Calculations on ZrNi2Cu3 (space group Cmmm, No. 65) with r2SCAN meta-GGA yield a density of states within about 0.4 eV of the Fermi level of 0.579 states/eV per atom. With HSE06 hybrid DFT, we obtain for ordered In0.25Ga0.75P0.75Sb0.25 (space group R3m, No. 160) a calculated band gap of 0.4 eV. Calculations on rock salt BaO (space group Fm-3m, No. 225) (+1% biaxial strain in the (001) plane) with r2SCAN meta-GGA yield a density of 5.905 g/cm³, a mean distance to the nearest neighbour of 2.752 Å, a shortest distance from O to its first shell of neighbours of 2.752 Å, a longest distance from O to its first shell of neighbours of 2.799 Å and a strain normal to the (001) plane of -0.703 %. Experiment gives unstrained BaO (Fm-3m) a density of 5.992 g/cm³. With r2SCAN meta-GGA, we obtain for HfMo2TiN2 (space group Pm) an electron-phonon coupling constant λ of 0.551 and an electrons' mean free path at 300 K of 4.331 nm. With MACE-MPA-0+D3(BJ) (machine-learned potential), we obtain for ordered In0.25Ga0.75Te0.75S0.25 (space group P3m1, No. 156) (at 2 GPa) a lowest optical phonon at the zone centre (negative if imaginary) of 26.03 cm⁻¹. Calculations on Lu2NO (space group R-3m, No. 166) with DFT (PBEsol) yield a volume of 13 Å³ per atom. Calculations on Au2TlBiCl6 (space group R-3, No. 148) with DFT (PBEsol) yield a hole mass (harmonic mean over directions) of 1.748 m_e and a highest zone-centre vibration of the computed cell of 266.3 cm⁻¹. With DFT (PBEsol), we obtain for Li2SiS3 (space group Imm2, No. 44) a formation energy of -1.1 eV per atom. With HSE06 hybrid DFT, we obtain for Mg3Au2Cu (space group Cmmm) a formation energy of -0.4 eV per atom. With HSE06 hybrid DFT, we obtain for AlB2-type VB2 (space group P6/mmm, No. 191) a density of states within about 0.4 eV of the Fermi level of 0.285 states/eV per atom. Calculations on ordered In0.25Al0.75P0.5As0.5 (space group Cmm2, No. 35) with GW (G₀W₀@HSE06) yield a calculated smallest direct gap of 2.092 eV. With r²SCAN+SOC, we obtain for MgPt2 (space group P-62m, No. 189) a volume of 15 Å³ per atom. With DFT (PBEsol), we obtain for ordered Ga0.75Al0.25As0.5Sb0.5 (space group P3m1, No. 156) (-1% biaxial strain in the (11-20) plane) (remark: without LO-TO splitting) a highest zone-center phonon frequency of 351 cm⁻¹. Calculations on BaNiCu (space group P-6m2, No. 187) with r2SCAN meta-GGA yield a volume of 23 Å³ per atom. Calculations on HfV2C2 (space group R-3m, No. 166) with PET-OMAD-S (machine-learned potential) yield a lowest optical phonon at the zone centre (negative if imaginary) of 158.7 cm⁻¹. With B3LYP, we obtain for PbFe2I6 (space group C2/m, No. 12) a calculated band gap of 2.3 eV.